DFT results

Crystal  Space group  Case  experimental value  Functional  Result
LaNiZn  No. 189  (10-10) facet, t_film = 6.3 Å  -  DFT-PBE  density of states N(E) averaged over approximately EF ± 0.2 eV 0.931 states/eV per atom
bcc Fe  -  -  ordered moment = 2.22 μB (bcc, for Fe, polarised neutron diffraction)  AM05  density of states N(E) averaged over approximately EF ± 0.2 eV 0.938 states/eV per atom; avg. Fermi velocity vF 4.048 10⁵ m/s; spin polarization ratio near the Fermi energy 47.29 %; largest atomic spin magnetic moment 2.182 μ_B
Ti2CN  R-3m  (11-20) surface, 4.5 Å film  -  WC  density of states N(E) averaged over approximately EF ± 0.2 eV 0.419 states/eV per atom
LaPtGe  No. 109  -  -  DFT-PBEsol  density of states N(E) averaged over approximately EF ± 0.2 eV 0.627 states/eV per atom
TeSe  No. 123  (001) facet, t_film = 9.4 Å  -  MS2  density of states N(E) averaged over approximately EF ± 0.2 eV 0.516 states/eV per atom
TaGe2  -  (0001) film, about 11 Å thick, with As for the outermost Ge  -  DFT-PBE  density of states N(E) averaged over approximately EF ± 0.2 eV 0.315 states/eV per atom
ordered NiGe0.5Si0.5  No. 4  (100) facet, t_film = 13.7 Å  -  DFT-PBEsol  density of states N(E) averaged over approximately EF ± 0.2 eV 0.407 states/eV per atom
Ni3Sn2Sb2  No. 12  (001) facet, t_film = 5.1 Å  -  DFT-PBEsol  density of states N(E) averaged over approximately EF ± 0.2 eV 0.573 states/eV per atom
MnFeCo  No. 107  (100) facet, t_film = 5.6 Å  -  DFT-r2SCAN  density of states N(E) averaged over approximately EF ± 0.2 eV 0.710 states/eV per atom; spin polarization ratio near the Fermi energy -34.18 %; largest atomic spin magnetic moment 3.941 μ_B
PtPdSi  No. 189  (10-10) facet, t_film = 5.6 Å  -  DFT-PBEsol  density of states N(E) averaged over approximately EF ± 0.2 eV 0.425 states/eV per atom
ZrMoSe2Te2  Pm  -  -  DFT-r2SCAN  density of states N(E) averaged over approximately EF ± 0.2 eV 0.537 states/eV per atom
B20 NiSi  P213  (001) surface, 11.2 Å film  -  DFT-PBEsol  density of states N(E) averaged over approximately EF ± 0.2 eV 0.343 states/eV per atom